Formula & System & Functional & Remark & Shortest Cl–W bond length to the surface [Å] & Longest Cl–W(surf) bond length [Å] & Height along the surface normal, measured from the adsorbate-free slab's topmost heavy atom [Å] \\
\hline
adsorbate-free W(110) & Cl atom (bonded to 3 W of the surface; one of 2 alike) of reacted TiCl4 (split into Cl2Ti (on W) and 2 × Cl (on W)), coverage 0.88 per nm² & r2SCAN+rVV10 & other products may be lower & 2.49 & 2.61 & 1.9 \\